Relaxed structures from a DFT study of Ga on As's site near the interface of HfO2 on GaAs(110)

They can include metastable forms and reference structures, such as a clean host or a free molecule. Learned potentials proposed many of the starting structures, and made any amorphous part.

A periodic cell (As95Ga97H8Hf78O156, charge +2), relaxed in HSE06:
434
Lattice="11.3358 12.0234 0 -11.3358 12.0234 0 -0.0142 0.5917 27.5038" pbc="T T T"
Ga -3.131 14.288 0.118
Ga 8.202 14.287 0.113
As -10.101 12.128 0.295
As 1.237 12.126 0.312
As -4.441 16.39 0.288
As 6.893 16.39 0.29
As 1.3 4.037 0.421
Ga -8.524 14.069 0.421
Ga 2.815 14.07 0.439
As 1.303 16.062 0.436
Ga -2.654 10.369 0.478
Ga 8.681 10.374 0.463
Ga -2.846 6.163 0.628
As 7.322 8.319 0.645
Ga -8.687 10.157 0.574
Ga 2.651 10.15 0.577
Ga -2.845 18.19 0.625
As 1.29 8.071 0.726
As -4.016 8.316 0.652
As 1.28 20.105 0.719
Ga 2.617 6.013 0.793
Ga 2.609 18.049 0.802
As -1.541 2.174 2.188
Ga -5.505 12.212 2.192
Ga 5.829 12.212 2.19
As -1.538 14.198 2.201
Ga -0.004 0.227 2.389
Ga -0.053 4.087 2.449
As -7.041 10.246 2.373
As 4.295 10.246 2.376
Ga -0.001 12.25 2.407
As -7.055 14.144 2.399
As 4.279 14.143 2.418
Ga -5.692 16.196 2.406
Ga 5.639 16.196 2.409
As 4.306 6.207 2.498
Ga -5.655 8.241 2.501
Ga 5.682 8.242 2.494
Ga -0.049 16.11 2.462
As 4.303 18.232 2.503
As -1.397 22.274 2.542
As -1.403 6.141 2.562
As -1.393 10.248 2.555
As -1.401 18.164 2.561
Ga -0.101 8.199 2.7
Ga -0.105 20.226 2.696
As -4.277 12.198 4.347
As 7.056 12.198 4.343
Ga -2.842 14.184 4.306
Ga 8.49 14.183 4.292
As 1.441 4.159 4.393
Ga -8.491 10.246 4.393
Ga 2.847 10.246 4.399
As -9.926 12.241 4.411
As 1.41 12.242 4.431
Ga -8.443 14.189 4.415
Ga 2.897 14.188 4.443
As -4.276 16.176 4.417
As 1.443 16.181 4.41
As 7.056 16.175 4.416
Ga -2.889 6.158 4.499
Ga 2.834 6.189 4.472
As -4.254 8.201 4.497
As 7.082 8.2 4.49
Ga -2.862 10.224 4.499
Ga 8.472 10.225 4.489
Ga -2.885 18.183 4.498
Ga 2.834 18.212 4.48
As 1.45 20.237 4.547
As 1.45 8.215 4.553
As -1.433 2.188 6.325
As -1.433 14.211 6.346
Ga -0.01 0.192 6.425
Ga -0.002 4.183 6.373
As -7.107 10.215 6.424
As 4.227 10.216 6.428
Ga -5.674 12.202 6.36
Ga 5.663 12.203 6.362
As -7.086 14.199 6.444
Ga -5.68 16.2 6.432
Ga 0.005 16.203 6.395
Ga 5.657 16.196 6.436
As -1.424 6.189 6.458
As 4.252 6.189 6.473
Ga -5.695 8.208 6.469
Ga -0.008 8.2 6.521
Ga 5.642 8.21 6.461
As -1.412 10.209 6.482
Ga -0.002 12.22 6.453
As 4.249 14.197 6.475
As -1.422 18.207 6.461
As 4.252 18.209 6.481
Ga -0.01 20.221 6.514
As -1.416 22.227 6.471
Ga 8.482 14.214 8.33
As 1.423 4.206 8.363
Ga -2.861 6.198 8.443
Ga -8.537 10.217 8.425
Ga 2.812 10.226 8.444
As -4.248 12.195 8.363
As 7.088 12.192 8.355
Ga -8.538 14.2 8.41
Ga -2.849 14.215 8.356
As -4.273 16.21 8.446
As 1.428 16.211 8.388
As 7.064 16.212 8.443
Ga -2.853 18.22 8.45
Ga 2.835 6.205 8.475
As -4.268 8.217 8.467
As 1.419 8.2 8.51
As 7.063 8.206 8.456
Ga -2.821 10.197 8.484
Ga 8.504 10.188 8.469
As -9.96 12.21 8.466
As 1.381 12.217 8.496
Ga 2.825 14.195 8.473
Ga 2.839 18.214 8.487
As 1.422 20.21 8.5
As -1.399 2.221 10.313
Ga -0.001 4.229 10.324
Ga -5.715 12.199 10.311
Ga 5.659 12.203 10.337
As -1.452 6.206 10.445
Ga -5.706 8.232 10.449
Ga 5.633 8.259 10.442
As -7.135 14.195 10.425
As -1.41 14.23 10.358
Ga -5.744 16.23 10.418
Ga 0.033 16.224 10.373
Ga 5.611 16.204 10.434
As -1.427 18.203 10.441
As 4.237 6.237 10.501
Ga 0.031 8.154 10.529
As -7.159 10.219 10.459
As -1.357 10.183 10.489
As 4.179 10.235 10.467
Ga 11.275 12.198 10.476
As 4.221 14.186 10.487
As 4.244 18.237 10.51
Ga 0.024 20.174 10.508
As -1.392 22.173 10.479
Ga 0.007 12.23 10.555
As -4.1 12.234 12.197
As 7.264 12.205 12.203
Ga 8.473 14.322 12.239
As 1.465 4.218 12.288
Ga -2.841 14.373 12.315
As 1.511 16.195 12.325
Ga -2.971 6.22 12.371
Ga -8.667 10.206 12.423
Ga -8.654 14.09 12.378
As 7.001 16.234 12.442
As -4.338 16.268 12.431
Ga -2.947 18.29 12.356
As -4.338 8.257 12.472
As 7.002 8.26 12.451
Ga -2.742 10.126 12.485
Ga 8.552 10.142 12.487
Ga 2.722 10.227 12.488
Ga 2.958 6.175 12.615
As 1.426 8.136 12.574
As -10.104 12.175 12.595
Ga 2.904 14.161 12.591
Ga 2.954 18.167 12.619
As 1.423 20.13 12.553
As 1.347 12.246 12.652
Ga -5.467 11.402 13.896
Ga 5.674 12.133 13.942
Ga -7.026 14.62 14.114
As -1.343 2.364 14.193
Ga -0.021 4.515 14.157
As -1.312 14.389 14.232
Ga -0.001 16.546 14.151
As -1.68 6.257 14.417
Ga -0.175 8.211 14.432
As 4.136 10.278 14.406
As -1.665 18.28 14.407
Ga -0.162 20.229 14.424
Ga -5.723 8.162 14.528
Ga 5.646 8.336 14.508
As -7.377 10.181 14.485
Ga 5.688 16.173 14.541
Ga -0.208 12.248 14.648
Ga 11.046 12.238 14.638
As 4.328 14.099 14.583
Ga -5.498 16.446 14.625
As 4.26 6.291 14.744
As -1.569 10.225 14.688
As -1.577 22.21 14.683
As 4.241 18.179 14.751
H -2.345 14.476 15.333
H 8.948 14.461 15.284
O 1.186 5.052 15.41
O 1.15 17.073 15.454
O -4.963 11.678 15.636
O 6.472 11.69 15.606
H 6.599 8.493 15.739
H -4.829 8.568 15.749
O -4.227 16.239 15.992
O 7.007 16.158 15.974
O 0.401 8.028 16.314
O 0.416 20.054 16.309
O 0.07 0.738 16.498
O 0.101 12.767 16.518
Hf 4.369 11.94 16.631
Hf -3.019 5.616 16.744
Hf -6.904 11.841 16.726
Hf 1.583 6.255 16.82
Hf -2.943 17.705 16.794
Hf 1.565 18.277 16.845
O -2.679 7.912 17.219
O -8.221 13.287 17.233
O -2.651 19.92 17.236
O -2.289 3.813 17.314
Hf -1.073 21.104 17.345
O -4.809 6.321 17.438
Hf -1.086 9.058 17.357
Hf 7.229 11.603 17.391
Hf -4.015 11.678 17.414
O -2.25 15.875 17.362
O 2.738 10.764 17.5
O -5.461 13.238 17.453
O 3.085 13.225 17.486
O 5.869 13.22 17.476
O -4.78 18.344 17.457
O 3.24 7.488 17.65
O -8.536 10.782 17.556
O -2.808 13.376 17.611
Hf -4.384 14.931 17.628
Hf 6.928 14.89 17.641
Hf -0.946 2.342 17.657
O 2.915 4.915 17.686
O 8.548 13.33 17.722
Hf -0.915 14.392 17.669
O 2.897 16.944 17.718
O 3.24 19.504 17.657
O 5.373 10.517 17.774
O -2.314 10.686 17.817
O 8.985 10.658 17.827
O -6.227 15.819 17.811
O -5.916 10.512 17.874
O 5.1 15.816 17.876
O 0.247 5.543 18.031
Hf 4.658 5.955 18.025
Hf -10.028 12.217 18.024
Hf 4.645 17.956 18.042
Hf 1.306 12.208 18.075
O 0.218 17.586 18.063
O 1.109 2.456 18.179
O 1.092 14.504 18.22
Hf -8.115 15.045 18.364
Hf 3.215 15.051 18.407
Hf -7.623 9.256 18.548
Hf 3.709 9.303 18.496
O 0.115 22.463 18.642
O -2.611 5.96 18.736
O 0.056 10.427 18.72
O -2.603 18.017 18.796
Hf -3.904 7.577 18.938
Hf -3.913 19.615 18.965
O -0.49 0.942 19.126
O -0.701 7.936 19.061
O -0.524 12.969 19.122
O -0.669 19.992 19.064
O -6.052 7.773 19.247
O 5.281 7.764 19.244
O -4.027 11.801 19.468
O 7.248 11.794 19.492
Hf -0.775 5.923 19.635
Hf -1.948 11.67 19.649
Hf 9.319 11.735 19.597
O -0.899 3.466 19.662
O -4.163 15.241 19.657
O 7.163 15.248 19.671
O -0.899 15.486 19.699
Hf -0.77 17.989 19.682
O 2.165 9.077 19.881
O -3.621 9.292 19.868
O 7.693 9.291 19.91
O -9.335 12.734 19.918
O 2.169 21.09 19.889
O 2.262 3.763 20.029
O 1.938 12.718 19.997
O -6.975 14.175 20.005
O -6.393 17.255 19.97
O 4.93 17.265 20
O 4.349 14.174 20.058
O 2.262 15.787 20.069
O 4.216 10.368 20.23
O -7.124 10.355 20.257
Hf 0.744 2.413 20.426
Hf 0.181 9.129 20.401
Hf 0.178 21.215 20.385
Hf 0.737 14.447 20.466
Hf -5.042 10.48 20.635
Hf 6.283 10.49 20.674
O -4.074 6.835 20.835
O -4.089 18.852 20.847
Hf -2.547 3.406 20.935
Hf -2.545 15.42 20.947
O 0.677 6.394 21.028
O -2.37 13.263 20.986
O 8.946 13.291 20.967
Hf -5.798 15.475 20.969
Hf 5.539 15.477 20.99
O -1.167 10.585 21.128
O 0.69 18.404 21.068
O -1.204 22.647 21.067
O -1.917 5.293 21.223
Hf -7.82 12.613 21.235
O -1.922 17.31 21.246
Hf 5.26 6.788 21.278
Hf 3.498 12.615 21.26
Hf 5.276 18.828 21.285
O 3.294 7.063 21.448
O 3.308 19.096 21.471
Hf 2.265 5.166 21.556
O -5.882 12.124 21.577
O 5.429 12.112 21.635
Hf 2.284 17.188 21.592
O -1.279 8.04 21.704
O -1.257 20.084 21.67
Hf -8.2 9.166 21.785
Hf 3.135 9.162 21.763
O -6.025 8.83 21.892
O 5.292 8.819 21.89
O 0.178 1.283 22.065
O 0.901 3.693 22.096
O 0.173 13.314 22.105
O 0.916 15.717 22.137
O -4.112 16.352 22.116
O 7.233 16.361 22.12
O 1.156 8.903 22.249
O -7.214 16.316 22.227
O 1.148 20.953 22.241
O -3.801 10.842 22.325
O 4.124 16.303 22.262
O 7.537 10.859 22.352
Hf -3.145 6.263 22.592
O -8.265 11.08 22.567
O 3.06 11.061 22.576
O -8.431 13.902 22.557
O 2.905 13.89 22.604
Hf -3.164 18.278 22.599
O -5.407 14.341 22.704
O 5.941 14.343 22.726
Hf -2.134 21.602 22.733
Hf -2.129 9.572 22.767
O -2.009 2.99 22.851
Hf -1.656 12.923 22.893
Hf 9.678 12.922 22.862
O -2.017 15.01 22.865
Hf 0.202 7.241 23.081
Hf 0.204 19.277 23.073
O -5.445 6.509 23.193
O -5.451 18.527 23.192
O -3.584 20.291 23.334
O 1.778 5.886 23.375
O -3.581 8.265 23.358
Hf -5.074 12.272 23.39
Hf 6.267 12.275 23.427
O 1.789 17.928 23.4
O -1.341 6.047 23.628
O -1.348 18.09 23.631
Hf 0.956 2.413 23.734
O -1.315 11.144 23.823
Hf 0.962 14.431 23.769
O -1.298 23.168 23.785
Hf 5.813 8.647 23.924
Hf -5.517 8.653 23.929
O 3.539 8.83 23.956
O -7.799 8.85 23.956
O -3.429 13.157 24.045
O 7.927 13.162 24.045
Hf -7.106 15.066 23.953
Hf 4.235 15.062 23.985
Hf -3.733 15.203 24.028
Hf 7.611 15.207 24.02
O -1.068 8.594 24.195
O -1.078 20.63 24.175
O -5.788 10.61 24.299
O 5.544 10.601 24.311
O -3.513 5.319 24.488
O -6.74 12.98 24.469
O 4.599 12.976 24.503
O -3.523 17.338 24.489
O -0.61 1.445 24.595
Hf -7.913 11.384 24.565
Hf 3.423 11.379 24.57
O -0.612 13.466 24.629
O -9.611 12.439 24.661
O 1.724 12.433 24.684
O 2.43 3.216 24.818
O 4.008 5.039 24.78
O 4.016 17.062 24.808
O 0.19 4.221 24.887
O 2.433 15.244 24.85
O 0.188 16.253 24.902
O -5.417 15.555 25.012
O 5.934 15.559 25.023
O 0.888 7.269 25.172
Hf -5.521 17.7 25.209
Hf 5.827 17.702 25.212
O 0.878 19.31 25.173
Hf 2.034 5.247 25.285
O 0.957 9.866 25.349
Hf 2.036 17.275 25.302
O 0.956 21.899 25.337
Hf -1.509 5.083 25.392
Hf -0.027 11.662 25.42
Hf -1.514 17.114 25.388
Hf -0.028 23.692 25.394
O -5.647 7.619 25.568
O 5.696 7.616 25.566
Hf 2.55 8.534 25.681
Hf 2.543 20.567 25.684
O -2.513 3.373 25.795
O -2.52 15.399 25.795
Hf -0.602 8.568 26.104
Hf -0.611 20.601 26.084
O -7.923 10.32 26.317
O 3.414 10.311 26.319
O 3.112 6.761 26.423
O 3.101 18.797 26.429
O -1.602 6.783 26.576
O -1.329 10.421 26.611
O -1.607 18.813 26.569
O -1.335 22.458 26.587
H -7.469 14.639 26.777
H 3.874 14.637 26.798
H -4.932 8.863 26.963
H 6.408 8.856 26.955
As -4.311 12.727 27.5
As 7.018 12.729 27.493

A periodic cell (As95Ga97H8Hf78O156, charge +1, net moment 1 μB), relaxed in HSE06:
434
Lattice="11.3358 12.0234 0 -11.3358 12.0234 0 -0.0142 0.5917 27.5038" pbc="T T T"
As -4.296 12.135 0
Ga -3.132 14.29 0.114
Ga 8.205 14.289 0.11
As -10.102 12.128 0.298
As 1.238 12.126 0.312
As -4.443 16.391 0.286
As 6.894 16.39 0.288
As 1.3 4.037 0.422
Ga -8.524 14.069 0.424
Ga 2.817 14.069 0.441
As 1.307 16.062 0.437
Ga -2.651 10.369 0.478
Ga 8.684 10.373 0.465
Ga -2.843 6.162 0.627
As 7.322 8.318 0.648
Ga 2.651 10.15 0.577
Ga -8.687 10.156 0.575
Ga -2.843 18.188 0.625
As 1.287 8.072 0.724
As -4.014 8.316 0.652
As 1.279 20.105 0.72
Ga 2.617 6.015 0.793
Ga 2.612 18.05 0.801
As -1.539 2.175 2.191
Ga -5.503 12.213 2.197
Ga 5.831 12.213 2.194
As -1.538 14.199 2.199
Ga -0.002 0.227 2.394
As -7.04 10.247 2.375
As 4.296 10.246 2.376
Ga -0.001 12.251 2.408
As -7.054 14.145 2.402
As 4.281 14.143 2.42
Ga -5.692 16.198 2.408
Ga 5.642 16.197 2.41
Ga -0.049 4.087 2.453
As 4.304 6.208 2.5
Ga -5.653 8.242 2.503
Ga 5.683 8.242 2.499
Ga -0.047 16.11 2.463
As 4.305 18.233 2.503
As -1.396 22.274 2.546
As -1.402 6.14 2.563
As -1.393 10.248 2.558
As -1.4 18.164 2.562
Ga -0.099 8.199 2.702
Ga -0.102 20.226 2.699
As 7.058 12.199 4.347
Ga -2.841 14.185 4.307
Ga 8.494 14.184 4.297
As 1.443 4.16 4.399
Ga -8.487 10.246 4.4
Ga 2.849 10.247 4.403
As -9.924 12.241 4.417
As -4.276 12.2 4.354
As 1.411 12.242 4.433
Ga -8.44 14.189 4.423
Ga 2.898 14.188 4.447
As -4.278 16.178 4.419
As 1.444 16.181 4.411
As 7.057 16.176 4.419
Ga -2.887 6.159 4.502
Ga 2.835 6.191 4.48
As -4.253 8.202 4.5
As 7.083 8.2 4.495
Ga -2.86 10.225 4.507
Ga 8.474 10.225 4.495
Ga -2.884 18.183 4.502
Ga 2.838 18.213 4.484
As 1.45 8.216 4.557
As 1.452 20.238 4.55
As -1.43 2.189 6.33
As -1.432 14.212 6.345
Ga -0.006 0.193 6.436
Ga 0.001 4.184 6.383
As -7.105 10.216 6.432
As 4.228 10.217 6.432
Ga -5.671 12.203 6.373
Ga 5.665 12.203 6.368
Ga -5.68 16.203 6.44
Ga 0.006 16.203 6.398
Ga 5.66 16.196 6.443
As -1.424 6.19 6.462
As 4.249 6.192 6.483
Ga -5.691 8.209 6.476
Ga -0.008 8.202 6.529
Ga 5.644 8.21 6.471
As -1.414 10.21 6.493
Ga -0.002 12.22 6.457
As -7.085 14.2 6.451
As 4.249 14.197 6.479
As -1.42 18.209 6.462
As 4.255 18.21 6.486
Ga -0.005 20.222 6.52
As -1.414 22.228 6.477
Ga 8.489 14.214 8.341
As 1.426 4.206 8.372
Ga -8.53 10.22 8.442
Ga 2.809 10.226 8.449
As -4.248 12.196 8.376
As 7.092 12.193 8.36
Ga -8.532 14.202 8.425
Ga -2.849 14.216 8.357
As -4.272 16.212 8.448
As 1.428 16.213 8.392
As 7.067 16.212 8.449
Ga -2.857 6.198 8.453
Ga 2.833 6.209 8.493
As -4.268 8.217 8.474
As 1.41 8.204 8.521
As 7.067 8.208 8.464
Ga -2.82 10.199 8.502
Ga 8.511 10.19 8.482
As -9.956 12.211 8.475
As 1.378 12.216 8.501
Ga 2.822 14.194 8.479
Ga -2.851 18.219 8.453
Ga 2.841 18.215 8.495
As 1.425 20.212 8.504
As -1.389 2.221 10.321
Ga 0.018 4.225 10.347
Ga -5.712 12.208 10.331
Ga 5.659 12.201 10.341
As -7.134 14.2 10.434
As -1.411 14.232 10.355
Ga -5.735 16.224 10.432
Ga 0.029 16.225 10.377
Ga 5.611 16.207 10.441
As -1.429 18.205 10.445
As -1.444 6.201 10.451
As 4.237 6.23 10.513
Ga -5.71 8.24 10.456
Ga 0.015 8.167 10.544
Ga 5.628 8.253 10.45
As -7.162 10.226 10.475
As -1.389 10.194 10.529
As 4.178 10.234 10.47
As 4.222 14.187 10.489
As 4.243 18.239 10.517
Ga 0.026 20.171 10.513
As -1.379 22.179 10.488
Ga -0.037 24.227 10.503
Ga -0.005 12.227 10.559
As -4.144 12.241 12.246
As 7.268 12.201 12.202
Ga 8.474 14.32 12.242
As 1.484 4.2 12.307
Ga -2.872 14.361 12.291
As 1.505 16.193 12.33
Ga -2.973 6.227 12.368
As 7.004 16.233 12.445
As -4.351 16.266 12.449
Ga -2.961 18.273 12.356
As -4.345 8.247 12.473
As 7.001 8.254 12.455
Ga -2.799 10.143 12.534
Ga 8.554 10.134 12.491
Ga -8.656 10.207 12.466
Ga 2.719 10.224 12.492
Ga -8.556 14.123 12.466
Ga 2.961 6.16 12.639
As 1.432 8.129 12.572
As -10.055 12.206 12.605
As 1.345 12.246 12.649
Ga 2.9 14.16 12.591
Ga 2.951 18.164 12.632
As 1.426 20.129 12.553
Ga 5.673 12.125 13.937
Ga -5.683 11.77 13.982
As -1.341 2.355 14.193
Ga -0.024 4.51 14.152
Ga -6.817 14.262 14.209
As -1.332 14.378 14.215
Ga -0.016 16.532 14.154
As -1.678 6.257 14.411
Ga -0.167 8.208 14.428
As 4.139 10.272 14.406
As -1.669 18.278 14.402
Ga -0.163 20.225 14.419
Ga -5.722 8.181 14.523
Ga 5.638 8.315 14.515
As -7.339 10.122 14.489
Ga 5.68 16.175 14.54
Ga -0.212 12.248 14.643
Ga 11.075 12.235 14.619
As 4.331 14.093 14.577
Ga -5.598 16.34 14.629
As -1.553 10.216 14.696
As -1.565 22.214 14.68
As 4.265 6.278 14.758
As 4.246 18.178 14.752
H 8.948 14.44 15.285
H -2.365 14.457 15.317
O 1.157 5.044 15.428
O 1.132 17.057 15.46
O 6.471 11.691 15.604
H -4.795 8.477 15.746
H 6.607 8.506 15.73
O -4.902 11.531 15.656
O -4.254 16.237 15.995
O 7.007 16.158 15.971
O 0.406 8.025 16.314
O 0.411 20.047 16.308
O 0.074 0.737 16.492
O 0.101 12.77 16.518
Hf 4.371 11.941 16.625
Hf -3.017 5.617 16.736
Hf -6.908 11.839 16.688
Hf 1.59 6.258 16.813
Hf -2.962 17.69 16.772
Hf 1.569 18.275 16.833
O -2.676 7.912 17.219
O -8.22 13.281 17.243
O -2.655 19.925 17.23
O -2.279 3.819 17.304
Hf -1.086 9.064 17.348
O -2.247 15.87 17.339
Hf -1.077 21.102 17.337
O -4.806 6.313 17.446
Hf 7.23 11.607 17.387
Hf -4.031 11.656 17.415
O -5.447 13.23 17.411
O -8.547 10.783 17.548
O 2.743 10.767 17.496
O 3.088 13.227 17.483
O 5.87 13.223 17.474
O -4.786 18.355 17.453
Hf -0.944 2.341 17.642
O -2.796 13.366 17.639
Hf -4.382 14.922 17.613
Hf 6.928 14.893 17.636
O 2.921 4.912 17.68
O 3.244 7.491 17.656
O 8.549 13.335 17.713
Hf -0.92 14.385 17.66
O 2.899 16.943 17.713
O 3.24 19.508 17.655
O 5.377 10.52 17.775
O -2.314 10.68 17.833
O 8.984 10.661 17.819
O -6.223 15.812 17.831
O -5.931 10.518 17.891
O 5.1 15.814 17.877
Hf 4.657 5.956 18.019
Hf -10.022 12.223 18.018
Hf 4.642 17.961 18.034
O 0.27 5.556 18.051
Hf 1.308 12.209 18.072
O 0.24 17.59 18.072
O 1.109 2.46 18.174
O 1.093 14.504 18.22
Hf -8.113 15.044 18.357
Hf 3.215 15.052 18.403
Hf -7.626 9.268 18.538
Hf 3.713 9.306 18.492
O 0.099 22.466 18.65
O -2.605 5.96 18.731
O 0.074 10.43 18.707
O -2.603 18.007 18.778
Hf -3.903 7.575 18.933
Hf -3.907 19.612 18.953
O -0.49 0.947 19.118
O -0.701 7.945 19.062
O -0.516 12.973 19.129
O -0.679 19.991 19.062
O -6.054 7.772 19.247
O 5.285 7.769 19.246
O -4.035 11.805 19.488
O 7.257 11.795 19.489
Hf -0.773 5.934 19.635
Hf -1.96 11.689 19.641
Hf 9.331 11.73 19.588
O -0.898 3.468 19.658
O -4.161 15.242 19.653
O 7.165 15.251 19.668
O -0.901 15.491 19.693
Hf -0.774 17.987 19.672
O 2.168 9.08 19.879
O -3.637 9.286 19.873
O 7.695 9.29 19.903
O -9.341 12.734 19.919
O 2.162 21.091 19.887
O 2.265 3.762 20.026
O 1.943 12.719 19.996
O -6.976 14.168 20.008
O -6.397 17.259 19.973
O 4.922 17.266 19.999
O 4.351 14.175 20.058
O 2.263 15.786 20.067
O 4.218 10.37 20.227
O -7.138 10.361 20.261
Hf 0.744 2.417 20.417
Hf 0.182 9.144 20.391
Hf 0.173 21.213 20.38
Hf 0.734 14.447 20.457
Hf -5.051 10.483 20.629
Hf 6.287 10.492 20.664
O -4.076 6.827 20.83
O -4.084 18.853 20.841
Hf -2.543 3.405 20.928
Hf -2.547 15.423 20.94
O 0.678 6.394 21.035
O -2.373 13.275 20.988
O 8.951 13.291 20.961
Hf -5.798 15.475 20.957
Hf 5.539 15.482 20.985
O -1.176 10.593 21.116
O 0.685 18.403 21.067
O -1.205 22.649 21.071
O -1.916 5.293 21.222
Hf -7.825 12.607 21.232
O -1.923 17.313 21.242
Hf 5.264 6.797 21.268
Hf 3.501 12.618 21.257
Hf 5.274 18.834 21.275
O 3.297 7.066 21.452
O 3.304 19.095 21.47
Hf 2.27 5.166 21.552
O -5.89 12.12 21.585
O 5.432 12.112 21.629
Hf 2.282 17.189 21.585
O -1.278 8.045 21.697
O -1.263 20.083 21.672
Hf -8.207 9.166 21.78
Hf 3.135 9.165 21.758
O -6.032 8.831 21.892
O 5.293 8.825 21.89
O 0.181 1.284 22.061
O 0.906 3.693 22.094
O 0.174 13.315 22.101
O 0.916 15.718 22.134
O -4.114 16.355 22.113
O 7.234 16.358 22.118
O 1.155 8.911 22.244
O -7.216 16.307 22.226
O 1.143 20.953 22.24
O -3.805 10.842 22.327
O 7.537 10.858 22.35
O 4.122 16.3 22.261
Hf -3.146 6.261 22.586
O -8.272 11.077 22.572
O 3.064 11.063 22.574
O -8.431 13.895 22.562
O 2.904 13.89 22.605
Hf -3.162 18.28 22.593
O -5.402 14.341 22.701
O 5.941 14.343 22.723
Hf -2.134 21.603 22.733
O -2.008 2.988 22.846
Hf -2.131 9.576 22.757
Hf -1.655 12.929 22.891
Hf 9.681 12.921 22.854
O -2.016 15.017 22.865
Hf 0.204 7.244 23.071
Hf 0.203 19.275 23.069
O -5.446 6.509 23.187
O -5.452 18.531 23.187
O -3.581 8.265 23.35
O -3.584 20.293 23.335
O 1.78 5.888 23.373
Hf -5.071 12.271 23.39
Hf 6.268 12.274 23.421
O 1.788 17.927 23.397
O -1.341 6.051 23.625
O -1.348 18.089 23.629
Hf 0.96 2.411 23.728
O -1.313 11.147 23.817
Hf 0.966 14.432 23.762
O -1.298 23.169 23.786
Hf 5.814 8.648 23.92
Hf -5.516 8.653 23.923
Hf -7.105 15.065 23.947
O -7.8 8.849 23.957
O 3.538 8.838 23.957
O -3.427 13.16 24.044
O 7.928 13.162 24.039
Hf 4.236 15.062 23.981
Hf -3.737 15.205 24.018
Hf 7.612 15.206 24.012
O -1.071 8.598 24.189
O -1.08 20.63 24.176
O -5.788 10.61 24.301
O 5.547 10.602 24.311
O -3.512 5.318 24.483
O -6.737 12.98 24.471
O 4.601 12.975 24.499
O -3.524 17.339 24.485
O -0.608 1.445 24.591
Hf -7.911 11.385 24.564
Hf 3.426 11.376 24.567
O -0.608 13.469 24.626
O -9.611 12.438 24.665
O 1.726 12.429 24.683
O 2.432 3.216 24.817
O 4.008 5.041 24.776
O 2.434 15.245 24.848
O 4.017 17.063 24.806
O 0.19 4.222 24.886
O 0.189 16.254 24.902
O -5.418 15.557 25.01
O 5.935 15.559 25.018
O 0.887 7.271 25.169
Hf -5.521 17.702 25.201
Hf 5.828 17.703 25.203
O 0.878 19.31 25.172
Hf 2.034 5.247 25.28
O 0.956 9.867 25.347
Hf 2.037 17.276 25.298
O 0.954 21.899 25.339
Hf -1.508 5.085 25.386
Hf -0.026 11.664 25.414
Hf -1.515 17.112 25.384
Hf -0.029 23.694 25.392
O -5.641 7.619 25.564
O 5.695 7.617 25.563
Hf 2.549 8.535 25.679
Hf 2.542 20.568 25.681
O -2.512 3.374 25.792
O -2.521 15.399 25.793
Hf -0.603 8.569 26.096
Hf -0.611 20.6 26.082
O -7.924 10.32 26.318
O 3.413 10.312 26.32
O 3.11 6.762 26.422
O 3.101 18.798 26.428
O -1.602 6.783 26.572
O -1.329 10.422 26.608
O -1.607 18.811 26.568
O -1.336 22.458 26.589
H -7.471 14.638 26.78
H 3.874 14.635 26.799
H -4.929 8.86 26.962
H 6.409 8.856 26.957
As 7.022 12.729 27.497
